Simulation summary

F10NaY3 (Fm-3m, #225); DFT-HSE06; calculated E_g^dir 8.70 eV; calculated band gap including spin-orbit coupling 8.70 eV
Ca3InNa3P4 (P6_3mc, #186); DFT-r2SCAN; m_n* parallel to the (001) plane 0.40 m0; electron effective mass along c 0.49 m0
O11PbTe5 (C2/c, #15); DFT-r2SCAN; tellurium 5p occupation number per atom 1.9; normalized first moment of the occupied Te 5p projected density of states about the VBM -4.33 eV; oxygen 2p occupation number per atom 5.0; normalized first moment of the occupied O 2p projected density of states about the VBM -2.79 eV
AlCo8Ga3Mn4 (R-3m, #166); DFT-r2SCAN; on-site magnetic moment m_Al -0.10 μ_B